Computed values

MACE-MPA-0 (machine-learned potential) run on Sr₂PbSb₂ (strontium lead antimonide) in Cmc2₁, orthorhombic (remark: without LO-TO splitting) finished: top optical phonon = 127 cm-1
HSE06 run on HgZn₄S₂Te₃ in Cm, monoclinic, -1.5% biaxial strain in the (001) plane finished: lattice constant a = 13.69 Å, lattice constant b = 4.152 Å, lattice constant c = 10.29 Å, density = 5.850 g/cm³, mean distance to the nearest neighbour = 2.449 Å, shortest distance from Te to its first shell of neighbours = 2.618 Å